Calculated properties

| formula | system | method | remark | result |
|---|---|---|---|---|
| previously adsorbate-free (110) face of rutile-structure SnO2 in which 2 bromine atoms take the place of each of 3.1 oxygen atoms per nm² | surface unit cell of 1.29 nm² | r2SCAN+rVV10 | from a provisional projection; sensitive to the slab's thickness | avg. ICOHP (Sn–O back bonds, intact), before modification, surface Sn binding 1 added Br -4.66 eV; average Sn-O back-bond ICOHP after surface modification (unbroken bonds, surface Sn with 1 added Br) -4.52 eV |
| previously adsorbate-free (110) face of rutile-structure GeO2 in which 2 bromine atoms take the place of each of 5.6 oxygen atoms per nm² | surface unit cell of 1.07 nm² | r2SCAN+rVV10 | a rebuilt layer, which a real surface needn't reach; from a provisional projection; sensitive to the slab's thickness | avg. ICOHP (Ge–O back bonds, intact), before modification, surface Ge binding 1 added Br -4.57 eV; average Ge-O back-bond ICOHP after surface modification (unbroken bonds, surface Ge with 1 added Br) -7.61 eV |